Computed values

According to DFT (r2SCAN), Zr2CuSi4 [Cmcm] has a 4d-projected electron count per Zr site in the occupied bands of 3.4, an occupied Zr 4d band centre relative to E_F of -2.55 eV, a 3d-projected electron count per Cu site in the occupied bands of 9.7, an occupied Cu 3d band centre relative to E_F of -3.65 eV, a 3p-projected electron count per Si site in the occupied bands of 2.8 and an occupied Si 3p band centre relative to E_F of -3.45 eV.
At the DFT (r2SCAN) level, RhZnBa2O6 [No. 225] shows a pressure derivative of the band gap of 10.5 meV/GPa, a theoretical volumetric deformation potential of the energy gap of -1.44 eV, a theoretical slope of the minimum direct gap vs. ln(V/V_0) of -1.44 eV, a fractional change in magnetic moment per fractional change in volume of 0.17 and a K of 137 GPa.
According to r²SCAN+rVV10, C14H14CdO8 [No. 2] has a shear modulus μ of 9.4 GPa, a Young's modulus of 24.9 GPa, a Poisson coefficient of 0.33, a crystallographic density D_x of 2.07 g/cm^3, a K of 19.3 GPa and a universal anisotropic index of 7.7.
According to r²SCAN+rVV10, C14H14N2O4Zn [P-1] has a hole effective mass at 21° from the c axis of 10 m_0, a hole effective mass at 16° from the normal to the ac plane of 20 m_0 and a m* of holes at 25° from the normal to (100) of 38 m_0.
At the GW (G0W0 from r²SCAN) level, BiSbS3 [No. 62] shows a theoretical smallest direct band-gap energy E_g,dir of 1.97 eV, a Z factor at the valence band edge of 0.75, a quasi-particle pole strength at the conduction band bottom of 0.79, a theoretical E_g^SOC of 1.48 eV and a theoretical minimum direct band gap with spin-orbit coupling of 1.51 eV.
According to r²SCAN+rVV10, C10H12CdN10O4S2 [No. 14] has a conduction-band effective mass of 20.00 m_0.
According to DFT (r2SCAN), TiPdSb [Pnma] has an average partial charge on titanium by Bader partitioning of 1.31 e, an average partial charge on palladium by Bader partitioning of -0.68 e and an average partial charge on antimony by Bader partitioning of -0.62 e.
According to r²SCAN+U, VPuO5 [No. 15] has a 2p-projected electron count per O site in the occupied bands of 4.6 and a centroid of the occupied O 2p PDOS (E_VBM = 0) of -2.53 eV.